Simulation summary

r2SCAN meta-GGA run on hexagonal Ni3Sn finished: mean on site force constant (Ni) = 124 N/m, mean on site force constant (Sn) = 182 N/m
r2SCAN+rVV10 run on C9H18S2Te (P21) finished: formation energy = -0.10 eV/atom
r2SCAN+rVV10 run on α-beryllium chloride (Ibam) finished: mean phonon frequency (Be) = 504 cm-1, mean phonon frequency (Cl) = 190 cm-1
r2SCAN meta-GGA run on Mg7Si8O22(O2) (C2/m) finished: isochoric specific heat at 298 K = 0.800 J/(g K)
r2SCAN+rVV10 run on Ba4In2Te2S5 (P4/mbm) finished: mean on site force constant (Ba) = 66 N/m, mean on site force constant (In) = 148 N/m, mean on site force constant (Te) = 85 N/m, mean on site force constant (S) = 89 N/m
r2SCAN meta-GGA run on NdPd2Si (Pnma) finished: plasma energy = 2.3 eV, root mean square Fermi speed = 0.31 ×10⁶ m/s, states of both spins at Fermi level = 0.42 per eV per atom, electron phonon coupling lambda = 0.47, transport electron phonon coupling = 0.48, phonon energy below which half of the transport coupling lies = 11 meV
HSE06 hybrid DFT run on Ba7Sc6Al2O19 (P63/mmc) finished: electronic permittivity = 3.70, refractive index = 1.92, birefringence = 0.007, reflectance below the gap = 0.100, electronic polarisability = 58.1 Å³ per formula unit
r2SCAN+U+rVV10 run on ferric oxychloride (FeOCl) (Pmmn), at 300 kelvin finished: lattice thermal conductivity (a) = 16 W/(m K), lattice thermal conductivity (b) = 12 W/(m K), lattice thermal conductivity (c) = 1.4 W/(m K)
r2SCAN meta-GGA run on Ba3Nb2O7 (I4/mmm) finished: vibrational free energy (50 K) = 53 meV/atom, vibrational free energy (100 K) = 51 meV/atom, vibrational free energy (200 K) = 38 meV/atom, vibrational free energy (298 K) = 18 meV/atom, vibrational free energy (600 K) = -84 meV/atom, vibrational free energy (1000 K) = -277 meV/atom
r2SCAN+rVV10 run on hafnium tritelluride (HfTe3) (P21/m) finished: rms displacement at 298 K (Hf, a) = 0.090 Å, rms displacement at 298 K (Hf, b) = 0.081 Å, rms displacement at 298 K (Hf, c) = 0.087 Å, rms displacement at 298 K (Te, a) = 0.089 Å, rms displacement at 298 K (Te, b) = 0.098 Å, rms displacement at 298 K (Te, c) = 0.104 Å
r2SCAN+U run on FeVSbO6 (P42nm) finished: mean on site force constant (Fe) = 237 N/m, mean on site force constant (V) = 337 N/m, mean on site force constant (Sb) = 535 N/m, mean on site force constant (O) = 233 N/m
r2SCAN meta-GGA run on In2IrO6 (Pnnm) finished: magnetic moment = 0.00 μB/atom